DFT results

formula & symmetry & system & method & work function [eV] \\
\hline
Mn7ZnN2 & No. 123 & (100) surface plane, Mn4N2-terminated, with Mn3Zn beneath & r2SCAN & 3.86 \\
ordered Zr0.75Ti0.25N & No. 166 & (01-18) surface plane, Zr3TiN4-terminated, with Zr3TiN4 beneath & r2SCAN & 2.25 \\
Sr2Ti2O5 & No. 74 & (011) surface plane, Ti-terminated, with O, Sr, TiO2, O, Sr and TiO2 beneath & r2SCAN & 2.87 \\
CuPSe & Pnma & (010) surface, ending in CuPSe over CuPSe & r2SCAN & 5.27 \\
Lu6FeSb2 & P-62m & (11-20) surface, ending in 2 Lu over FeSb2 & r2SCAN & 3.18 \\
Gd3Co2Ge4 & No. 12 & (100) surface plane, Gd-terminated, with Ge beneath & r2SCAN & 3.09 \\
HoCd2 & No. 191 & (10-10) surface plane, Cd-terminated, with Ho beneath & r2SCAN & 4.42 \\
La4RuAu3 & No. 6 & (010) surface plane, La2RuAu-terminated, with La2Au2 beneath & r2SCAN & 2.80 \\
DyMn12 & I-4m2 & (100) surface, ending in DyMn4 over Mn & r2SCAN & 4.08 \\
Ta3W & No. 65 & (110) surface plane, TaW-terminated, with 2 Ta beneath & r2SCAN & 4.07 \\
CaIrSi3 & No. 107 & (101) surface plane, Ca-terminated, with Si beneath & r2SCAN & 2.47 \\
SrAu2Al2 & P4/nmm & (001) surface, ending in Al over 2 Au & r2SCAN & 4.25 \\
Sc5AsS4 & No. 71 & (001) surface plane, terminated by half a layer of ScS, with ScS, ScS and ScS beneath & r2SCAN & 2.62 \\
La8GeSe3S4 & No. 166 & (10-11) surface plane, terminated by half a layer of Se2S2, with 4 La beneath & r2SCAN+rVV10 & 3.98 \\
EuAuIn4 & No. 63 & (112) surface plane, In-terminated, with Au beneath & r2SCAN & 3.96 \\
V3Cr3Ga2 & No. 155 & (01-12) surface plane, terminated by half a layer of Ga, with VCr beneath & r2SCAN & 4.36 \\